Calculated properties

Task: estimate the r2SCAN result for an O atom (bonded to 2 Ga and 1 Zn; 2.86 Å from the defect) at interstitial H (charge -1; as a hydroxyl; nearest metals Ga at 2.3 Å, Ga at 2.4 Å, Ga at 2.4 Å, Zn at 2.7 Å and Ga at 3.1 Å) in amorphous Ga-Zn oxide (Ga:Zn = 5:1) (remark: such values missed their lab check; a learned potential made the glass; metals trap two of the electrons; includes a lasting rearrangement of the glass).
Answer: ¹⁷O QCC (C_Q) 5.37 MHz and η (EFG) 0.81

Task: estimate the LAK on r2SCAN geometries result for an O atom (bonded to 2 Ga and 1 Zn; 3.46 Å from the defect) at interstitial H (charge -1; as H on metal; nearest metals Ga at 1.5 Å, Zn at 2.1 Å, Ga at 2.7 Å, Zn at 2.9 Å and Ga at 3.1 Å) in amorphous oxide of Ga and Zn in the atomic ratio 1:1 (remark: such values missed their lab check; a learned potential made the glass; usually not the lowest form at this charge; includes a lasting rearrangement of the glass).
Answer: ¹⁷O QCC (C_Q) 5.61 MHz

Task: estimate the HSE06 on r2SCAN geometries result for an O atom (bonded to 1 Ga and 2 Zn; 3.26 Å from the defect) at interstitial H (charge -1; as H on metal; nearest metals Ga at 1.7 Å, Zn at 1.8 Å, Ga at 2.8 Å, Ga at 3.0 Å and Ga at 3.1 Å) in a-InGaZnO (In:Ga:Zn = 1:4:1) (remark: such values missed their lab check; a learned potential made the glass; usually not the lowest form at this charge).
Answer: ¹⁷O QCC (C_Q) 4.75 MHz

Task: estimate the LAK on r2SCAN geometries result for an O atom (bonded to 2 In and 2 Zn; 3.93 Å from the defect) at an O vacancy (charge +2; the missing O was bonded to 2 In and 1 Zn; nearest metals Zn at 2.3 Å, In at 2.3 Å, In at 2.8 Å, In at 3.1 Å and In at 3.2 Å) in a-InGaZnO (In:Ga:Zn = 2:1:3) (remark: such values missed their lab check; a learned potential made the glass).
Answer: ¹⁷O QCC (C_Q) 3.13 MHz

Q: What does LAK on r2SCAN geometries give for an O atom (bonded to 2 In and 1 Zn; 3.57 Å from the defect) at interstitial H (charge +1; as a hydroxyl; nearest metals In at 2.5 Å, Zn at 2.5 Å, Zn at 2.5 Å, Ga at 2.8 Å and Zn at 3.1 Å) in amorphous InGaZnO4 (remark: such values missed their lab check; a learned potential made the glass)?
A: The ¹⁷O QCC (C_Q) is 4.06 MHz.

Q: What does LAK on r2SCAN geometries give for an O atom (bonded to 4 Zn; 2.50 Å from the defect) at interstitial H (charge +1; as a hydroxyl; nearest metals Zn at 2.2 Å, Zn at 2.4 Å, Zn at 2.4 Å, Zn at 2.7 Å and In at 2.7 Å) in amorphous oxide of In and Zn in the atomic ratio 1:5 (remark: such values missed their lab check; a learned potential made the glass; includes a lasting rearrangement of the glass)?
A: The ¹⁷O QCC (C_Q) is 2.53 MHz.

Q: What does LAK on r2SCAN geometries give for an O atom (bonded to 2 Ga and 1 Zn; 3.37 Å from the defect) at interstitial H (charge +1; as a hydroxyl; nearest metals Zn at 2.4 Å, Zn at 2.6 Å, Zn at 3.1 Å, Ga at 3.1 Å and Zn at 3.1 Å) in amorphous Ga-Zn oxide (Ga:Zn = 1:5) (remark: such values missed their lab check; a learned potential made the glass)?
A: The ¹⁷O QCC (C_Q) is 5.09 MHz.

Task: estimate the HSE06 on r2SCAN geometries result for an O atom (bonded to 3 In; 3.06 Å from the defect) at an O vacancy (charge 0; the missing O was bonded to 4 In; nearest metals In at 1.9 Å, In at 2.1 Å, In at 2.3 Å, In at 2.8 Å and In at 3.9 Å) in amorphous-phase In<sub>2</sub>O<sub>3</sub> (remark: such values missed their lab check; a learned potential made the glass; the structure isn't a minimum in HSE06; it may ionize in a larger cell).
Answer: ¹⁷O QCC (C_Q) 4.28 MHz

Task: estimate the r2SCAN with semicore states result for an O atom (bonded to 3 In and 1 Ga at 1.93 to 2.22 Å) in a-InGaZnO (In:Ga:Zn = 2:1:1) (defect-free, quenched sample 8) (remark: such values missed their lab check; a learned potential made the glass).
Answer: ¹⁷O QCC (C_Q) -2.04 MHz

Q: What does r2SCAN with semicore states give for an O atom (bonded to 2 In and 1 Zn at 1.88 to 2.10 Å) in amorphous oxide of In and Zn in the atomic ratio 1:1 (defect-free, quenched sample 6) (remark: such values missed their lab check; a learned potential made the glass)?
A: The ¹⁷O QCC (C_Q) is 4.02 MHz.

Q: What does LAK on r2SCAN geometries give for an O atom (bonded to 4 Zn at 1.92 to 2.07 Å) in amorphous In-Zn oxide (In:Zn = 1:3) (defect-free, quenched sample 7) (remark: such values missed their lab check; a learned potential made the glass; the sign means little, as η is near 1)?
A: The ¹⁷O QCC (C_Q) is -1.98 MHz.

Q: What does LAK on r2SCAN geometries give for an O atom (bonded to 3 In, 1 Ga and 1 Zn; to 3 In and 1 Ga without the defect; 2.82 Å from the defect) at an O vacancy holding one H (charge -1; as H on metal; the missing O was bonded to 3 In and 1 Zn; nearest metals In at 1.9 Å, Zn at 2.2 Å, In at 2.3 Å, In at 2.5 Å and Ga at 3.2 Å) in a-InGaZnO (In:Ga:Zn = 4:1:1) (remark: such values missed their lab check; a learned potential made the glass; it may ionize in a larger cell; metals trap two of the electrons, and in HSE06 such forms are almost never as stable as charge +1)?
A: The ¹⁷O QCC (C_Q) is -1.80 MHz.

Q: What does r2SCAN give for an O atom (bonded to 3 In and 1 Ga; 3.68 Å from the defect) at interstitial H (charge +1; as a hydroxyl; nearest metals Ga at 2.4 Å, In at 2.6 Å, In at 2.7 Å, In at 3.0 Å and Ga at 3.1 Å) in amorphous oxide of In and Ga in the atomic ratio 1:2 (remark: such values missed their lab check; a learned potential made the glass)?
A: The ¹⁷O QCC (C_Q) is 2.21 MHz and the η (EFG) is 0.49.

Task: estimate the LAK on r2SCAN geometries result for an O atom (bonded to 3 Ga; 2.46 Å from the defect) at an O vacancy holding two H (charge 0; as two H on metals; the missing O was bonded to 3 Ga; nearest metals Ga at 1.6 Å, Ga at 2.0 Å, Ga at 2.1 Å, Ga at 3.0 Å and Ga at 3.6 Å) in amorphous-phase Ga<sub>2</sub>O<sub>3</sub> (remark: such values missed their lab check; a learned potential made the glass).
Answer: ¹⁷O QCC (C_Q) 5.26 MHz

Task: estimate the r2SCAN result for an O atom (bonded to 4 In; 2.92 Å from the defect) at an O vacancy (charge +2; the missing O was bonded to 3 In; nearest metals In at 2.5 Å, In at 2.6 Å, In at 2.6 Å, In at 3.4 Å and In at 3.4 Å) in amorphous oxide of In and Zn in the atomic ratio 5:1 (remark: such values missed their lab check; a learned potential made the glass; the sign means little, as η is near 1).
Answer: ¹⁷O QCC (C_Q) 3.74 MHz and η (EFG) 0.93

Task: estimate the HSE06 on r2SCAN geometries result for an O atom (bonded to 1 In, 1 Ga and 1 Zn; 2.03 Å from the defect) at interstitial H (charge +1; as a hydroxyl; nearest metals Zn at 2.5 Å, In at 2.5 Å, In at 2.8 Å, In at 2.9 Å and Ga at 2.9 Å) in a-InGaZnO (In:Ga:Zn = 3:1:2) (remark: such values missed their lab check; a learned potential made the glass).
Answer: ¹⁷O QCC (C_Q) 3.94 MHz